| Crystal | Space group | Case | Method | Lowest optical phonon at the zone centre (negative if imaginary) [cm⁻¹] |
|---|---|---|---|---|
| CaPdAlSi2 | I-4m2 | - | HSE | 91.75 |
| La2Ni3Ge | P-6m2, #187 | -1% biaxial strain parallel to (0001) | r²SCAN | 73.52 |
| WSCl4 | P-1, #2 | - | rVV10 | 44.26 |
| GaAl3P2Bi2 | R3m, #160 | -0.75% biaxial strain parallel to (0001) | GGA-PBEsol | 24.69 |